Computed values

According to r2SCAN, monoclinic VSCl (space group C2/m) has a total magnetic moment per atom of 0.7 μB/atom.